Simulation summary

Crystal & Space group & Case & Theory & Remark & Substitution energy [eV] \\
\hline
Cd1 Rb1 Se2 Tl1 & C2/m & Cl$_{\mathrm{Se}}$ defect (3-fold site), site fraction 1/12 & PBEsol & - & -0.09 \\
O1 Si10 Sr10 & C2/m & Ca$_{\mathrm{Sr}}$ defect (14-fold site), site fraction 1/20 & PET-OMAD-S (machine-learned potential) & - & -0.50 \\
Pt1 Se6 Sn2 & C2/m & Bi$_{\mathrm{Se}}$ defect (next to 1 Pt and 2 Sn), site fraction 1/18 & rev-vdW-DF2 & doubtful: it includes the strain energy of another functional's geometry & 1.13 \\
Ag2 Nb1 Pd5 & I4/mmm & In$_{\mathrm{Pd}}$ defect (next to 4 Ag, 2 Nb and 6 Pd), site fraction 1/20 & r2SCAN+D3(BJ)-ATM & - & -0.12 \\
Pt4 S1 Se4 Te3 & P1 & Bi$_{\mathrm{Se}}$ defect (site 4 of 4), site fraction 1/8 & rev-vdW-DF2 & doubtful: it includes the strain energy of another functional's geometry & 0.37 \\
Y2NbIr4Si3 & P-4m2 & Al substituting for Si (5-fold site), 1 in 12 & PET-OMAD-S (machine-learned potential) & - & 0.99 \\
SrAu2In & R-3m & Sn substituting for In, 1 in 8 & HSE06 & - & 0.15 \\
RuO2 & Pa-3 & P substituting for Ru, 1 in 8 & PET-OMat-S (machine-learned potential) & - & -0.68 \\
As1 S2 Sb2 & C2/m & Ga$_{\mathrm{Sb}}$ defect (3-fold site), site fraction 1/12 & HSE06+D3(BJ) & doubtful: it includes the strain energy of another functional's geometry & 0.24 \\
B4 Ti3 & C2/m & Ga$_{\mathrm{B}}$ defect (3-fold site), site fraction 1/20 & r2SCAN+rVV10 & doubtful: it includes the strain energy of another functional's geometry & 3.38 \\
Cl6 O1 Sr4 & P6$_3$mc & Pb$_{\mathrm{Sr}}$ defect (10-fold site), site fraction 1/16 & HSE06 & - & 4.08 \\
ordered Ga$_{0.75}$Al$_{0.25}$As & P2$_1$ & Ge$_{\mathrm{Ga}}$ defect (site 3 of 3), site fraction 1/12 & MACE-MPA-0 (machine-learned potential) & - & 0.45 \\